DFT results

At the DFT-LDA level, the (0001) Li₃Ga₂ surface (R3̄m, #166) (18.4 Å film) (remark: doubtful: it includes the strain energy of another functional's geometry) shows a surface energy of 2.10 J m-2.
At the r2SCAN meta-GGA level, the (010) ScInN₂ surface (C2/m, #12) (4.8 Å film) shows a surface energy of 2.53 J m-2.